Calculations on Ba5O4 (space group I4/m) with r²SCAN yield a unit cell dimension a of 8.862 Å, a unit-cell parameter c of 5.572 Å, a theoretical density of 5.697 g/cm3, an avg. NN distance r_NN of 2.671 Å and a shortest nearest-neighbor distance of 2.656 Å. Calculations on Ru2CoNi (space group Pmmm) with GGA-PBEsol yield a unit cell dimension a of 2.568 Å, a length of lattice vector b of 3.608 Å, a unit-cell parameter c of 5.124 Å, a theoretical density of 11.19 g/cm3, an avg. NN distance r_NN of 2.550 Å and a mean bond length at the Ru site for 12-fold coordination of 2.560 Å. With r²SCAN, we obtain for Zn2RuZr3 (space group P-3m1) a unit cell dimension a of 4.648 Å, a unit-cell parameter c of 5.780 Å, a theoretical density of 7.762 g/cm3, an avg. NN distance r_NN of 2.844 Å and a shortest nearest-neighbor distance of 2.837 Å. Calculations on S substituting for As (site 2 of 2) in In5P2As3 (space group F222) (1 in 9) with r²SCAN yield a unit cell dimension a of 6.038 Å, a length of lattice vector b of 6.031 Å, a unit-cell parameter c of 30.24 Å, an average nearest-neighbor distance at the 4-coordinate dopant site of 2.653 Å and a volumetric strain based on volume per atom of 0.583 %.